Simulation summary

We ran harmonic transition-state theory on r2SCAN+rVV10//rev-vdW-DF2 on the dissociation of BOC(CH₃)(CHC(CH₃)(O))* into acac* and B* on Co(0001) (acac: acetylacetonate) (remark: the same calculation in rev-vdW-DF2 missed its lab check on barriers; only an estimate, as no saddle converged) and found that its log₁₀ of the forward rate constant kf (s⁻¹) at 200 °C is -8.6, its log₁₀ of the forward rate constant kf (s⁻¹) at 300 °C is -4.9, its log₁₀ of the forward rate constant kf (s⁻¹) at 400 °C is -2.3 and its log10 of the reverse rate constant in s⁻¹ at 300 °C, per site at unit coverages is 2.4.

We ran r2SCAN+rVV10 on the reaction [C4H8S]H* + RuO4 → [C4H8S]ORuO2(OH)* at a full inhibitor layer of butanethiol (bound by BuSH → C4H9S* + ½ H2; 5.7 per nm²) on clean Ru(0001) (surface cell area 1.57 nm²) and found that its H–O distance between the reacting atoms in the transition state is 1.01 Å, its C–O distance between the reacting atoms in the transition state is 2.40 Å and its C–H distance between the reacting atoms in the transition state is 1.75 Å.

When CH3CNCH3 adsorbed on Si-terminated IrSi(011) (axes b < a < c) is calculated with rev-vdW-DF2, the shortest C-Ir distance (adsorbate C, surface Ir) is 2.02 Å, the shortest N-Si distance (adsorbate N, surface Si) is 1.82 Å, the d(C–C) in the adsorbate is 1.50 Å and the r_max(C–N), adsorbate-internal bonds is 1.46 Å.

We ran DFT (r2SCAN) on Be on Ga's site next to interstitial H in β-Ga2O3 (C2/m) (charge +1, at a 4-fold site of Ga, C1 symmetry, local vibrational mode: the 2nd highest of 3, a bend or wag of H across its bond to O) and found that its fraction of the mode's kinetic energy localized on the defect's H atom is 0.87, its fraction of the mode's kinetic energy localized on the defect's Be atom is 0.08 and its fraction of the mode's kinetic energy on one O atom 0.97 Å from the defect H atom is 0.03.

When the H-Ga pair (Hᵢ–Ga_Hf) in ordered Hf₀.₅Zr₀.₅O₂ (Pc) (C1-symmetric defect in the -2 charge state, polar orthorhombic host with alternating hafnium and zirconium (001) planes) is calculated with RPBE at r2SCAN's lattice (remark: the structure may be metastable in r2SCAN), the H–Zr bond length at the defect is 1.959 Å.

When interstitial Cr in HfO2 (P42/nmc) is calculated with hybrid DFT (HSE06) (remark: this charge state isn't settled), the closest chromium–oxygen distance, charge state +6 is 1.73 Å, the closest chromium–oxygen distance, charge state +5 is 1.77 Å, the closest chromium–oxygen distance, charge state +3 is 1.92 Å, the closest chromium–oxygen distance, charge state +1 is 2.04 Å and the closest chromium–oxygen distance, charge state 0 is 2.03 Å.

When a freestanding (110) thin film (t = 0.43 nm) of Al₃Sc (Pm-3m) (conduction along [1-10] at 300 K, 3 layers of atoms, each face ending in aluminum) is calculated with PBEsol on rescaled r2SCAN geometries (remark: not checked against measurements; functionals differ widely on its moments), the Sharvin conductance per unit width with EF shifted by -0.2 eV is 3.82 G₀/nm, the Sharvin conductance per unit width with EF shifted by -0.1 eV is 3.75 G₀/nm, the Sharvin conductance per unit width with EF shifted by +0.1 eV is 2.83 G₀/nm and the Sharvin conductance per unit width with EF shifted by +0.2 eV is 2.63 G₀/nm.

When a Ga atom (bonded to 4 O at 1.81 to 1.90 Å) (the lower in coupling of 2 such) in amorphous In-Ga mixed oxide with a molar In-to-Ga ratio of 3:1 (undefected host, quenched structure no. 2) is calculated with r2SCAN with semicore states (remark: such values missed their lab check; a learned potential made the glass), the ⁷¹Ga quadrupole coupling C_Q (eQV_zz/h) is -12.2 MHz.

We ran LAK on r2SCAN geometries on a Zn atom (bonded to 3 O; 2.77 Å from the defect) at interstitial H (charge +1; as a hydroxyl; nearest metals Zn at 2.4 Å, Zn at 2.4 Å, Zn at 2.6 Å, Zn at 2.8 Å and Zn at 2.8 Å) in amorphous Ga-Zn mixed oxide with a molar Ga-to-Zn ratio of 1:5 (remark: such values missed their lab check; a learned potential made the glass; includes a lasting rearrangement of the glass) and found that its nuclear quadrupole coupling constant C_Q of ⁶⁷Zn is 55.9 MHz.

We ran transition-state theory on rev-vdW-DF2//r2SCAN+rVV10 (no better than guessing on published processes) on the initial uptake of MoCl5 after the inhibitor pyrrole (100 Pa; a layer with a one-molecule gap in each cell wherever it stays) on bare TiN(100) vs. a-SiO₂, σ(OH) = 4.1 nm⁻² (precursor partial pressure 10 Pa) (remark: this method missed its lab check on sticking probabilities; first steps on ideal surfaces, not a film's selectivity; one patch of a glass that a learned potential made; the slab has a lower form; this approach missed its lab check on selectivity; uptake on SiO2 is rough; uptake on TiN(100) may be too high) and found that its log10 of the uptake rate ratio, TiN(100) versus SiO₂, 250 °C is 2.0 and its log10 of the uptake rate ratio, TiN(100) versus SiO₂, 400 °C is 2.4.

When CH₂CNH adsorbed on the Hf/N termination of HfN(100) is calculated with optB88-vdW//rev-vdW-DF2 (remark: the same calculation in rev-vdW-DF2 missed its lab check on binding energies), the Gibbs adsorption energy within the harmonic approximation at 200 °C and 10 Pa is -1.33 eV, the Gibbs adsorption energy within the harmonic approximation at 300 °C and 10 Pa is -1.05 eV and the Gibbs adsorption energy within the harmonic approximation at 400 °C and 10 Pa is -0.77 eV.

When a short-circuited Cu(001)/wurtzite AlN(0001)/Cu(001) capacitor (8 cation planes thick, fcc Cu strained to fit the film, abrupt single-domain model, at the interface that the polarization points toward) is calculated with r2SCAN+rVV10 (remark: not checked against measurements; the electrode is strained by up to 6.4%), the area-normalised count of contacts from film aluminum to electrode copper is 31.2 per nm², the d_min(Al_film–Cu_electrode) is 2.58 Å and the average Al(film)–Cu(electrode) contact distance is 2.73 Å.

We ran scalar-relativistic LDA on a two-atom system of uncharged Co and Pd in free space (most stable electronic state found, E = 0 for the dissociated atoms) (remark: not checked against measurements) and found that its energy relative to the separated atoms at R = 1.3 Å is 24.93 eV, its energy relative to the separated atoms at R = 1.4 Å is 13.90 eV, its energy relative to the separated atoms at R = 1.5 Å is 6.937 eV, its energy relative to the separated atoms at R = 1.6 Å is 2.578 eV, its energy relative to the separated atoms at R = 1.8 Å is -1.635 eV and its energy relative to the separated atoms at R = 2 Å is -2.919 eV.

We ran PBEsol + dilute-defect thermodynamics with r2SCAN vibrations on a Si vacancy (V_Si) in CoSi₂ (Fm-3m) (remark: the same calculation in r2SCAN missed its lab check on diffusion in compounds; the vibrations may not be converged with the k-points) and found that its log10 of the equilibrium defect site fraction (per lattice site) at 400 °C, on-stoichiometry is -18.5, its log10 of the equilibrium defect concentration per lattice site at 400 °C with 0.2 at.% excess Co is -16.7 and its log10 of the equilibrium defect concentration per lattice site at 400 °C with 0.2 at.% excess Si is -19.7.

We ran DFT (r2SCAN) on P at an interstitial site in the Σ9(114)[1-10] symmetric tilt grain boundary of bcc W (GB doped with 1 P per 0.21 nm², tension along z (GB normal) at 0 K, εxx = εyy = 0, 34-site bicrystal, min. width 4.5 Å, inter-GB distance 13 Å, εzz referred to the undoped bicrystal length, σzz > 0 for tension) and found that its stress along the loading direction at 14.25% strain is 28.9 GPa.

We ran r2SCAN-D4//ωB97X-D3(BJ) on gaseous RuI(CO) (name: carbonyliodoruthenium) (remark: not checked against measurements; a ground state's spin is unsure) and found that its IP_vert is 8.47 eV, its adiabatic ionization energy (AIE) is 8.00 eV and its adiabatic electron affinity Eea is 2.72 eV.

When gaseous WCp(NO) (name: (cyclopentadienyl)(nitrosyl)tungsten) is calculated with binary-encounter-Bethe (BEB) theory on Hartree-Fock orbitals with an ωB97M-V threshold (remark: not checked against measurements; its ionization threshold is unsure; Hartree-Fock's electronic state may differ from DFT's; a ground state's spin is unsure; spin-contaminated), the 50 eV total electron ionisation (EI) cross-section is 17.0 Å², the 70 eV total electron ionisation (EI) cross-section is 18.1 Å², the 100 eV total electron ionisation (EI) cross-section is 17.8 Å², the 200 eV total electron ionisation (EI) cross-section is 14.4 Å², the 500 eV total electron ionisation (EI) cross-section is 8.57 Å² and the 1000 eV total electron ionisation (EI) cross-section is 5.23 Å².

We ran ωB97M-V//r2SCAN+rVV10 on the N adatom on GaN(0001) with 3/4 of the top-layer Ga atoms capped by NH₂ and 1/4 by NH₃ (coverage 0.95 per nm², reacted: N2H2 (with NH2 from the surface, on Ga)) (remark: not checked against measurements; the slab has an unscreened polarization field; other products may be lower) and found that its reactive adsorption energy relative to the gas-phase molecule (negative = exothermic) is -2.35 eV.

We ran PBE0-D3(BJ) on gaseous PH2(NMe2) and found that its molecular dipole moment is 1.39 D, its HOMO level is -6.60 eV, its calculated frontier orbital energy gap is 6.32 eV, its E_ZPE is 263.2 kJ mol⁻¹, its standard absolute molar entropy, 298 K is 321 J/(mol K) and its harmonic frequency of the strongest IR band is 2973 cm-1.

We ran ωB97M(2)//PBE0-D3(BJ) on the gas-phase reaction GeH3(OtBu) → GeH3(OH) + Me2C=CH2 (remark: not checked against measurements) and found that its single-step enthalpy barrier at 298 K is 242.7 kJ mol⁻¹.

When isolated Zn atom on free-standing monolayer 1H-MoS₂ containing a tilt grain boundary of misorientation angle 21.8° made of 5- and 7-membered rings with Mo-Mo homoelemental bonds is calculated with RPBE on r2SCAN+rVV10 geometries (remark: the same calculation in r2SCAN+rVV10 missed its lab check), the Eb at the lowest-energy site, relative to the free atom (positive = bound) is 0.35 eV, the energy at the penetration transition state, referenced to the free atom is 0.64 eV, the energy of the lowest-energy site referenced to the adatom on the pristine sheet is -0.50 eV and the energy difference between the penetration transition state and an adatom on the pristine sheet, positive if the transition state is higher is 0.49 eV.

When an O atom (bonded to 1 In, 1 Ga and 1 Zn; 2.79 Å from the defect) at an O vacancy holding one H (charge +1; as H on metal; the missing O was bonded to 2 Ga and 2 Zn; nearest metals Ga at 1.8 Å, Ga at 1.9 Å, Zn at 2.6 Å, Zn at 3.3 Å and Zn at 3.6 Å) in amorphous InGaZnO4 of low density (5.24 g/cm³) is calculated with DFT (r2SCAN) (remark: not checked against measurements; a learned potential made the glass; without the cell's charged background, about 0.2 eV higher per unit of positive charge; with the core hole its sign may differ), the initial-state ΔBE(O 1s) vs. the O mean in the defect-free film is 0.24 eV and the initial-state O 1s core-level binding energy shift relative to the same atom in the defect-free structure is 0.14 eV.

When gaseous FeS (name: iron monosulfide) is calculated with ωB97X-D3(BJ), the zero-point energy correction is 0.035 eV and the harmonic vibrational frequency is 558 cm-1.

We ran hybrid DFT (HSE06) on interstitial O in monoclinic ZrO2 (P21/c) (charge +1, spin 1/2, about C1 symmetry, nucleus: Zr with 8 O at 2.05 to 2.79 Å, 2.79 Å from the atom with the most spin) (remark: this charge is never the stable one; the isotropic part lacks core polarization) and found that its anisotropic component (A∥ − A_iso)/2 of the ⁹¹Zr hyperfine tensor is -2.06 MHz.

We ran r2SCAN+rVV10//rev-vdW-DF2 on the reaction MoF6* + Al* → MoF5* + AlF* on Mo(110) (remark: this method puts whole depositions too far uphill; an adsorbed state has a lower form, perhaps behind a barrier) and found that its surface reaction energy ΔE, each adsorbate in its own cell is -2.55 eV.

We ran r2SCAN+rVV10 on the reaction WCl5 → WCl4* + Cl* on amorphous Al₂O₃ with 7.2 OH/nm² (surface cell area 1.11 nm²) (remark: not checked against measurements; one patch of a glass that a learned potential made; other bonds change too; the product is barely a minimum; the slab has a lower form) and found that its adsorbed-product state energy with respect to the isolated reactants is -1.82 eV.

When gaseous C2F5 (name: pentafluoroethyl radical) is calculated with ωB97X-D3(BJ), the zero-point energy correction is 0.675 eV, the ω_min (harmonic) is 72 cm-1 and the harmonic wavenumber of the highest-frequency mode is 1428 cm-1.

When the gas-phase reaction Sn(dmap)2 → Sn(dmap) + dmap (dmap: 1-dimethylamino-2-propoxo) is calculated with a collision-limit estimate on CCSD(T)//PBE0-D3(BJ) (remark: not checked against measurements), the upper limit of log10 k∞ (k∞ in s⁻¹) at 200 °C is -23.5, the upper limit of log10 k∞ (k∞ in s⁻¹) at 300 °C is -15.6 and the upper limit of log10 k∞ (k∞ in s⁻¹) at 400 °C is -10.0.

We ran DFT (r2SCAN) on an O atom (bonded to 1 In, 1 Ga and 2 Zn; 3.37 Å from the defect) at an O vacancy holding two H (charge +2; as one H on metal and a hydroxyl; the missing O was bonded to 2 In and 2 Zn; nearest metals In at 2.0 Å, Zn at 2.5 Å, In at 2.8 Å, Zn at 3.1 Å and Zn at 3.5 Å) in amorphous oxide with a metal composition of In:Ga:Zn = 1:1:2 (remark: not checked against measurements; a learned potential made the glass; without the cell's charged background, about 0.2 eV higher per unit of positive charge; with the core hole its sign may differ) and found that its initial-state ΔBE(O 1s) vs. the O mean in the defect-free film is 0.03 eV and its initial-state O 1s core-level binding energy shift relative to the same atom in the defect-free structure is -0.14 eV.

When P on the Ni site at the (011) twin boundary in MnP-type NiSi (1 solute atom per 0.66 nm²) is calculated with RPBE (remark: not checked against measurements), the segregation energy at the most stable site, relative to a substitutional site in bulk NiSi (negative = favorable segregation) is -0.35 eV.

When a Cr dopant on a Si site (Cr_Si) in zinc blende Ge₀.₅Si₀.₅ is calculated with r2SCAN with HSE06 band edges (remark: this method missed its lab check on levels), the E_ZPL (hole capture, initial charge -1) is 0.77 eV.

When gaseous AlH3(PH3) (name: trihydrido(phosphine)aluminium) is calculated with ωB97M-V//ωB97X-D3(BJ) (remark: not checked against measurements), the IP_vert is 10.29 eV, the adiabatic ionization energy (AIE) is 9.09 eV, the adiabatic EA with the anion optimized to a complex of weakly interacting fragments is 0.13 eV and the vertical detachment energy (VDE) of the anion as a loosely bound fragment complex is 2.69 eV.